HfTi2AlN (space group Cmcm), (110) surface, 11.9 Å film
functional: SevenNet-l3i5 (machine-learned potential)
γ_surf: 1.49 J m-2